First-principles data

an O vacancy with added 2 F near the interface of amorphous Al2O3 on amorphous InGaZn4O7, 0.4 Å into the amorphous Al2O3 from interface 2 by HSE (remark: one site in one model; shallow levels aren't counted) → stable charge state across the a-InGaZn<sub>4</sub>O<sub>7</sub> band gap 0.00 e
Zn-site Al near the a-HfO<sub>2</sub>/a-InGaZn<sub>4</sub>O<sub>7</sub> interface, within non-crystalline InGaZn<sub>4</sub>O<sub>7</sub>, 2.3 Å from interface no. 1 by HISS (remark: one site in one model; shallow levels aren't counted) → stable charge state across the a-InGaZn<sub>4</sub>O<sub>7</sub> band gap 1 e